Q: What does r2SCAN+rVV10 give for SbClF6 (space group C2/m)?
A: The incompressibility is 18 GPa.

Task: estimate the r2SCAN+rVV10 result for GaAsHI (space group #156).
Answer: incompressibility 27 GPa

Q: What does r²SCAN give for molybdenum trioxide (space group #2)?
A: The incompressibility is 35 GPa.

Q: What does r²SCAN give for InGa3Bi3As (space group #160)?
A: The incompressibility is 45 GPa.